Ba₅SSe₄ (No. 71) | r2SCAN meta-GGA | average volume per atom: 36.0 Å³ per atom
AuGaSe₂ (No. 84) | r2SCAN+rVV10 | computed minimum direct band gap: 2.949 eV